At the SevenNet-0+D3(BJ) (machine-learned potential) level, BaSrCuO$_3$ (Imm2) (+1% (001) biaxial strain) shows an average volume per atom of 16.1 Å³ per atom.